DFT results

According to RPBE, a Ge dangling bond (backed by two Ge and one Si) near the interface of SiO2 on relaxed Si0.25Ge0.75(001) (0.5 Å into the Si0.25Ge0.75 from interface 2, total charge 0, reaction: Ge• + H2 → Ge-H + H) (remark: one path at one site in one model; the same calculation in HSE06 missed its lab check) has a reaction energy from isolated reactants to isolated products of 1.52 eV.